compound  space group  system  functional  remark  result  measured
InCdBiBr2Cl4  C2  -  HSE06  -  calculated band gap 3.8 eV  -
SnPb<sub>2</sub>Si<sub>5</sub>  Cm  -  MACE-MPA-0 (machine-learned potential)  -  transverse elastic wave velocity in the polycrystal 1.888 km s⁻¹; Θ<sub>D</sub> (elastic) 211.4 K  -
ErMo<sub>5</sub>  P4/mmm  -  LDA  doubtful: the run may have ended in a false, metastable or unconverged electronic or spin state  magnetic moment 0.0 μ_B/atom  -
MgY<sub>3</sub>C  Pm-3m  +3% strain along [110], no Poisson relaxation  HSE06  -  average DOS within approximately ±0.2 eV of the Fermi level 0.905 states/eV per atom; E<sub>strained</sub> − E<sub>unstrained</sub> 9.100 meV atom⁻¹; longitudinal stress in uniaxial tension (+) or compression (−) 3.808 GPa  -
La2ZnAl3  R-3m  -  HISS  -  bulk modulus K 68 GPa  -
Cu<sub>2</sub>TeI<sub>6</sub>  R-3  -  r²SCAN+D3(BJ)  doubtful  hole effective mass (harmonic mean over directions) 0.651 m_0  -
Heusler MgPd<sub>2</sub>In  -  -  PET-OMat-S (machine-learned potential)  -  frequency of the lowest Γ-point optical mode (negative values denote imaginary frequencies) 97.22 cm^-1  -
MgK<sub>2</sub>ZnF<sub>6</sub>  Fm-3m  -  G0W0+BSE  -  lowest direct exciton binding energy 2.550 eV; 589 nm refractive index with excitonic contributions included 1.416  -
Sr<sub>3</sub>BrCl<sub>5</sub>  Amm2  -  r2SCAN  -  frequency of the lowest Γ-point optical mode (negative values denote imaginary frequencies) 44.86 cm^-1; average high-frequency dielectric constant 3.041; isotropically averaged refractive index n(λ → ∞) 1.744  -
XeF2  I4/mmm  at 2 GPa  HSE06+D3  -  calculated band gap 4.4 eV  -
In<sub>5</sub>AsSb<sub>4</sub>  I-4m2  -  PET-MAD-S 1.6 (machine-learned potential)  -  enthalpy of formation -0.3 eV/atom  -
Zr2VB4  Immm  +2.4% biaxial strain in the (001) plane  PET-OMAD-S (machine-learned potential)  -  frequency of the lowest Γ-point optical mode (negative values denote imaginary frequencies) 168.7 cm^-1  -
K<sub>2</sub>MgH<sub>3</sub>F  Immm  biaxial ε<sub>∥</sub> = +2%, (001) plane  r2SCAN  without LO-TO splitting  top zone-centre optical mode 1130 cm^-1  -
La<sub>2</sub>SbTe  R3m  -  PET-MAD-S 1.6 (machine-learned potential)  -  bulk modulus K 52 GPa  -
Y<sub>3</sub>Zn<sub>2</sub>Al  P4/mmm  -  PBEsol  without LO-TO splitting  top zone-centre optical mode 239 cm^-1  -
YVO4  I41/amd  -  HSE06+BSE  -  lowest direct exciton binding energy 1.063 eV; E<sub>X</sub> (lowest bright state) 4.075 eV; 589 nm refractive index with excitonic contributions included 2.101  refractive index = 2.1 (tetragonal, single crystal, average index)